DFT results

DFT (LDA) predicts that NiAuPb2 [No. 164] (-1.2% isotropic strain within the (10-10) plane) has an average DOS within approximately ±0.2 eV of the Fermi level of 0.543 states/eV per atom, an average electron speed at the Fermi level of 7.027 10⁵ m/s, an energy difference ΔE with respect to the unstrained lattice of 2.674 meV per atom and a mean in-plane stress (negative in compression) of -1.627 GPa.